Calculated properties

crystal	method	remark	activation energy from the adsorbed reactant [eV]
dissociation of adsorbed Al(N(CH3)2)F into adsorbed Al(N(CH3)2) and adsorbed F on the Al-terminated Ni2Al3(10-11) surface	rev-vdW-DF2	this method missed its lab check	0.67